Task: estimate the DFT-PBE result for Pb3Sn2S2Se3 [R-3m] (+3% biaxial strain in the (10-10) plane).
Answer: out-of-plane strain ε⊥ for the (10-10) orientation -2.560 %

Q: What does DFT-PBE give for hcp Fe [P63/mmc] (-1.5% uniaxial strain along [11-20]) (remark: doubtful)?
A: The strain averaged over the two transverse directions is 0.336 %.